At the r²SCAN level, hexagonal HfZrCu2Ga2 in P-6m2 shows an avg. Bader charge (Hf) of 1.51 e, an avg. Bader charge (Zr) of 1.55 e, an avg. Bader charge (Cu) of -0.81 e and an avg. Bader charge (Ga) of -0.72 e.

At the r²SCAN level, monoclinic MgPd2Zn2 in C2/m shows an avg. Bader charge (Mg) of 1.59 e, an avg. Bader charge (Pd) of -0.94 e and an avg. Bader charge (Zn) of 0.14 e.

At the r²SCAN level, triclinic Mg8In3 in P-1 shows an avg. Bader charge (Mg) of 1.31 e and an avg. Bader charge (In) of -3.48 e.

At the r²SCAN level, monoclinic V8WMo4 in Cm shows an avg. Bader charge (V) of 0.38 e, an avg. Bader charge (W) of -0.71 e and an avg. Bader charge (Mo) of -0.58 e.

At the r2SCAN+rVV10 level, Y4GeBi2 in I-42d shows an avg. Bader charge (Y) of 1.49 e, an avg. Bader charge (Ge) of -2.25 e and an avg. Bader charge (Bi) of -1.86 e.

According to r2SCAN+rVV10, orthorhombic CsK2LiCl4 in Cmcm has an avg. Bader charge (Cs) of 0.87 e, an avg. Bader charge (K) of 0.84 e, an avg. Bader charge (Li) of 0.90 e and an avg. Bader charge (Cl) of -0.86 e.

According to r²SCAN, Ba3Sr4Ag in P4/mmm has an avg. Bader charge (Ba) of 0.29 e, an avg. Bader charge (Sr) of 0.21 e and an avg. Bader charge (Ag) of -1.70 e.

According to r2SCAN+rVV10, LiPb2SbTe4 in P2/m has an avg. Bader charge (Li) of 0.90 e, an avg. Bader charge (Pb) of 0.74 e, an avg. Bader charge (Sb) of 0.66 e and an avg. Bader charge (Te) of -0.76 e.

According to r²SCAN, tetragonal TiMn2Pt9 in P4/mmm has an avg. Bader charge (Ti) of 1.70 e, an avg. Bader charge (Mn) of 1.12 e and an avg. Bader charge (Pt) of -0.44 e.

At the r²SCAN level, hexagonal Sc3Cu4Ge2 in P-62m shows an avg. Bader charge (Sc) of 1.57 e, an avg. Bader charge (Cu) of -0.48 e and an avg. Bader charge (Ge) of -1.39 e.

At the r2SCAN+U level, monoclinic Mn2SnF8 in C2/m shows an avg. Bader charge (Mn) of 1.69 e, an avg. Bader charge (Sn) of 2.86 e and an avg. Bader charge (F) of -0.78 e.

According to r²SCAN, orthorhombic La2CuAg in Pmc2_1 has an avg. Bader charge (La) of 1.18 e, an avg. Bader charge (Cu) of -1.13 e and an avg. Bader charge (Ag) of -1.23 e.

According to r²SCAN, Hf2PtCu3 in P4mm has an avg. Bader charge (Hf) of 1.63 e, an avg. Bader charge (Pt) of -1.44 e and an avg. Bader charge (Cu) of -0.60 e.

At the r²SCAN level, monoclinic SrAl2GeO6 in C2/c shows an avg. Bader charge (Sr) of 1.67 e, an avg. Bader charge (Al) of 2.57 e, an avg. Bader charge (Ge) of 2.48 e and an avg. Bader charge (O) of -1.55 e.

According to r²SCAN, monoclinic Bi5Zr2O12 in C2/m has an avg. Bader charge (Bi) of 1.99 e, an avg. Bader charge (Zr) of 2.63 e and an avg. Bader charge (O) of -1.27 e.

At the r²SCAN level, hexagonal MnNiGe shows an avg. Bader charge (Mn) of 0.75 e, an avg. Bader charge (Ni) of -0.43 e and an avg. Bader charge (Ge) of -0.33 e.

At the r²SCAN level, monoclinic Y3Ag2Ge4 in C2/m shows an avg. Bader charge (Y) of 1.70 e, an avg. Bader charge (Ag) of -0.71 e and an avg. Bader charge (Ge) of -0.92 e.

According to r²SCAN, trigonal RbInW2O8 in P-3m1 has an avg. Bader charge (Rb) of 0.90 e, an avg. Bader charge (In) of 2.15 e, an avg. Bader charge (W) of 2.97 e and an avg. Bader charge (O) of -1.12 e.

According to r²SCAN, monoclinic Zr8NbBi2 in C2/m has an avg. Bader charge (Zr) of 0.41 e, an avg. Bader charge (Nb) of -0.63 e and an avg. Bader charge (Bi) of -1.34 e.

According to r2SCAN+rVV10, Ba6PdS5 in C2/m has an avg. Bader charge (Ba) of 1.43 e, an avg. Bader charge (Pd) of -1.27 e and an avg. Bader charge (S) of -1.46 e.

According to r²SCAN, orthorhombic ErMnSn2 in Pbam has an avg. Bader charge (Er) of 1.47 e, an avg. Bader charge (Mn) of 0.36 e and an avg. Bader charge (Sn) of -0.91 e.

According to r²SCAN, monoclinic MgPd5 in C2/m has an avg. Bader charge (Mg) of 1.62 e and an avg. Bader charge (Pd) of -0.32 e.

At the r²SCAN level, trigonal Ba3SnNb2O9 in P-3m1 shows an avg. Bader charge (Ba) of 1.60 e, an avg. Bader charge (Sn) of 1.50 e, an avg. Bader charge (Nb) of 2.79 e and an avg. Bader charge (O) of -1.32 e.

According to r²SCAN, NaH3As2O7 in C2/m has an avg. Bader charge (Na) of 0.90 e, an avg. Bader charge (H) of 0.64 e, an avg. Bader charge (As) of 2.87 e and an avg. Bader charge (O) of -1.22 e.